First-principles data

When V on Rh's site at the 1/2⟨110⟩ 60° dislocation in Rh in Fm-3m (Burgers vector 1/2⟨110⟩, line along ⟨110⟩, glide plane (111), one defect per 8.0 Å of line) is calculated with RPBE on PBEsol geometries (remark: the same calculation in r2SCAN missed its lab check in other metals), the dislocation binding energy E<sub>b</sub> (E<sub>b</sub> > 0 means attraction) is 0.12 eV.

When Nb<sub>6</sub>Zn<sub>7</sub> in #166 (r2SCAN-relaxed structure) is calculated with LAK + Boltzmann transport with a constant mean free path (remark: not checked against measurements), the transverse orbital magnetoresistance Δρ/ρ at Bλ = 100 T nm (averaged over three axes) is 4.7 %, the transverse orbital magnetoresistance Δρ/ρ at Bλ = 1000 T nm (averaged over three axes) is 120 %, the ordinary (orbital) longitudinal magnetoresistance averaged over three axes at a field–mean-free-path product of 100 T nm is 2.2 % and the ordinary (orbital) longitudinal magnetoresistance averaged over three axes at a field–mean-free-path product of 1000 T nm is 34 %.